Within PBEsol+D3(BJ), Ag2HgGeTeSSe2 [P1, No. 1] (remark: doubtful: the gap is so narrow that the bands may be crossed or inverted) is found to have a calculated band gap of 0.13 eV.
BeMgSe2 [C2, No. 5] was studied in DD-RSH-CAM, where its calculated band gap equals 4.34 eV.
In3Ga4SbAs6 [Cm, No. 8] was studied in hybrid DFT (HSE06), where its calculated band gap equals 0.33 eV.
Within DD-r2SCANH, NaBeAs [P6_3/mmc, No. 194] is found to have a calculated band gap of 2.26 eV.